Formula; Symmetry; Theory; Result
CsPCl₄; C2/m, monoclinic; r2SCAN+rVV10; "hole density of states mass 6.5 m_e; effective density of valence states at 300 K 4.1e+20 per cm³; distance to the next valence band 0.01 eV"
Zr2NiIr; Pmn21; r2SCAN; "permittivity at 633 nm (ε1) 1.7; permittivity at 633 nm (ε2) 24"